Computed values

With r2SCAN+rVV10 shifted to the HSE06 gap, we obtain for monoclinic indium sulphide [No. 9] a n (λ = 589 nm, E nearly ⊥ bc) of 2.54, an index of refraction along b at a wavelength of 589 nm of 2.56 and a refractive index at 9° from [001] at a wavelength of 589 nm of 2.64. When In2S3 (γ, P-3m1) is measured, the refractive index is 2.84 (300 K, Sb-doped).

Calculations on tetragonal RhCs4O5 [No. 79] with r2SCAN shifted to the HSE06 gap yield a refractive index perpendicular to the c axis at 589 nm of 2.69 and an index of refraction for c-polarized light (589 nm) of 2.07.

With r2SCAN shifted to the HSE06 gap, we obtain for Na3Mg2US6 [C2/m] a refractive index at 589 nm normal to the ab plane of 2.20, an index of refraction along b at a wavelength of 589 nm of 2.32 and an a-axis refractive index at 589 nm of 2.33.

With r2SCAN+rVV10 shifted to the HSE06 gap, we obtain for tetragonal AgCsI2 [No. 140] a refractive index perpendicular to the c axis at 589 nm of 2.04 and an index of refraction for c-polarized light (589 nm) of 2.15.

Calculations on AlIrF6 [R-3] with r2SCAN shifted to the HSE06 gap yield a refractive index perpendicular to the c axis at 589 nm of 1.60 and an index of refraction for c-polarized light (589 nm) of 1.61.

With r2SCAN+rVV10 shifted to the HSE06 gap, we obtain for Hg3PuS2Cl6 [C2/m] a refractive index approximately perpendicular to (001) at a wavelength of 589 nm of 2.10, an index of refraction along b at a wavelength of 589 nm of 2.30 and a refractive index for 589 nm light polarised at an angle of 6° to the a-axis of 2.42.

With r2SCAN+rVV10 shifted to the HSE06 gap, we obtain for trigonal NpUBaS6 [No. 163] a refractive index perpendicular to the c axis at 589 nm of 3.03 and an index of refraction for c-polarized light (589 nm) of 2.51.

Calculations on PbNi2F9 [C2] with r2SCAN+U shifted to the HSE06 gap yield a refractive index at 3° from [001] at a wavelength of 589 nm of 1.69, an index of refraction along b at a wavelength of 589 nm of 1.82 and a n (λ = 589 nm, E nearly ⊥ bc) of 2.01.

With r2SCAN shifted to the HSE06 gap, we obtain for orthorhombic PbLi2GeO4 [No. 31] an a-axis refractive index at 589 nm of 2.05, an index of refraction along b at a wavelength of 589 nm of 2.04 and an index of refraction for c-polarized light (589 nm) of 2.03.

Calculations on trigonal Bi2Pb2Se2S3 [No. 164] with r2SCAN+rVV10 shifted to the HSE06 gap yield a refractive index perpendicular to the c axis at 589 nm of 4.83 and an index of refraction for c-polarized light (589 nm) of 4.36.

Calculations on triclinic C14H11N5 [No. 2] with r2SCAN+rVV10 shifted to the HSE06 gap yield a principal refractive index at 589 nm (33° from b) of 1.57, a refractive index at 51° from [001] at a wavelength of 589 nm of 2.09 and a refractive index for 589 nm light polarised at an angle of 37° to the a-axis of 2.13.

Calculations on hexagonal Mo3WSe2S6 [No. 187] with r2SCAN+rVV10 shifted to the HSE06 gap yield a refractive index perpendicular to the c axis at 589 nm of 4.99 and an index of refraction for c-polarized light (589 nm) of 3.24.

Calculations on rhombohedral ZnK2Cs2Sb2 [No. 166] with r2SCAN+rVV10 shifted to the HSE06 gap yield a refractive index perpendicular to the c axis at 589 nm of 2.57 and an index of refraction for c-polarized light (589 nm) of 3.77.

Calculations on trigonal MnPb2I6 [No. 162] with r2SCAN+U+rVV10 shifted to the HSE06 gap yield a refractive index perpendicular to the c axis at 589 nm of 2.58 and an index of refraction for c-polarized light (589 nm) of 2.45.

With r2SCAN+rVV10 shifted to the HSE06 gap, we obtain for CH5FO4PSc [P212121] an a-axis refractive index at 589 nm of 1.60, an index of refraction along b at a wavelength of 589 nm of 1.60 and an index of refraction for c-polarized light (589 nm) of 1.61.

With r2SCAN+rVV10 shifted to the HSE06 gap, we obtain for AgAl3As2Te2 [P-4m2] a refractive index perpendicular to the c axis at 589 nm of 3.10 and an index of refraction for c-polarized light (589 nm) of 3.15.

With r2SCAN+rVV10 shifted to the HSE06 gap, we obtain for monoclinic PuCe2Rb3Se6 [No. 12] a refractive index at 589 nm normal to the ab plane of 2.04, an index of refraction along b at a wavelength of 589 nm of 2.18 and an a-axis refractive index at 589 nm of 2.19.

Calculations on hexagonal Sc2KRbS4 [No. 187] with r2SCAN shifted to the HSE06 gap yield a refractive index perpendicular to the c axis at 589 nm of 2.42 and an index of refraction for c-polarized light (589 nm) of 2.25.

With r2SCAN+rVV10 shifted to the HSE06 gap, we obtain for C17H19Co [P21] a refractive index for 589 nm light polarised at an angle of 15° to the a-axis of 1.83, an index of refraction along b at a wavelength of 589 nm of 1.89 and a refractive index at 27° from [001] at a wavelength of 589 nm of 1.97.

With r2SCAN shifted to the HSE06 gap, we obtain for trigonal Al2CeBa3O8 [No. 164] a refractive index perpendicular to the c axis at 589 nm of 1.90 and an index of refraction for c-polarized light (589 nm) of 1.96.

With r2SCAN shifted to the HSE06 gap, we obtain for hexagonal AuBiO2 [No. 194] a refractive index perpendicular to the c axis at 589 nm of 2.68 and an index of refraction for c-polarized light (589 nm) of 2.46.

With r2SCAN shifted to the HSE06 gap, we obtain for monoclinic BiAg2F6 [No. 12] a refractive index for 589 nm light polarised at an angle of 6° to the a-axis of 0.94, an index of refraction along b at a wavelength of 589 nm of 1.67 and a refractive index approximately perpendicular to (001) at a wavelength of 589 nm of 1.77.

With r2SCAN+rVV10 shifted to the HSE06 gap, we obtain for monoclinic BiNdTl2S4 [No. 10] a refractive index for 589 nm light polarised at an angle of 13° to the a-axis of 3.49, an index of refraction along b at a wavelength of 589 nm of 3.63 and a refractive index at 31° from [001] at a wavelength of 589 nm of 3.65.

With r2SCAN+rVV10 shifted to the HSE06 gap, we obtain for trigonal NbNaKCl6 [No. 163] a refractive index perpendicular to the c axis at 589 nm of 1.69 and an index of refraction for c-polarized light (589 nm) of 1.72.

Calculations on monoclinic PaCuSrS4 [No. 11] with r2SCAN shifted to the HSE06 gap yield an index of refraction along b at a wavelength of 589 nm of 2.86, a n (λ = 589 nm, E nearly ⊥ bc) of 3.27 and a refractive index at 9° from [001] at a wavelength of 589 nm of 3.33.

Calculations on rhombohedral NbFr3TeS3 [No. 160] with r2SCAN+rVV10 shifted to the HSE06 gap yield a refractive index perpendicular to the c axis at 589 nm of 2.27 and an index of refraction for c-polarized light (589 nm) of 2.38.

Calculations on tetragonal ZnRb2Cl2F2 [No. 139] with r2SCAN shifted to the HSE06 gap yield a refractive index perpendicular to the c axis at 589 nm of 1.60 and an index of refraction for c-polarized light (589 nm) of 1.66.

With r2SCAN shifted to the HSE06 gap, we obtain for monoclinic BaLi2GeSeS3 [No. 8] an index of refraction along b at a wavelength of 589 nm of 2.25, a refractive index for 589 nm light polarised at an angle of 17° to the a-axis of 2.25 and a refractive index at 57° from [001] at a wavelength of 589 nm of 2.29.

Calculations on triclinic C22H20F12HgN4P2 [No. 2] with r2SCAN+rVV10 shifted to the HSE06 gap yield a refractive index at 49° from [001] at a wavelength of 589 nm of 1.64, a principal refractive index at 589 nm (39° from b) of 1.71 and a refractive index for 589 nm light polarised at an angle of 27° to the a-axis of 1.84.

With r2SCAN+rVV10 shifted to the HSE06 gap, we obtain for triclinic C22H28Cd3N2O14P2 [No. 2] a principal refractive index at 589 nm (27° from b) of 1.67, a refractive index at 34° from [001] at a wavelength of 589 nm of 1.74 and a refractive index for 589 nm light polarised at an angle of 31° to the a-axis of 1.81.

Calculations on orthorhombic lithium superoxide with r2SCAN shifted to the HSE06 gap yield an a-axis refractive index at 589 nm of 1.98, an index of refraction along b at a wavelength of 589 nm of 1.83 and an index of refraction for c-polarized light (589 nm) of 2.19.

Calculations on monoclinic SnMnF4 [No. 15] with r2SCAN+U shifted to the HSE06 gap yield a refractive index at 32° from [001] at a wavelength of 589 nm of 1.79, an index of refraction along b at a wavelength of 589 nm of 1.80 and a refractive index for 589 nm light polarised at an angle of 11° to the a-axis of 1.80.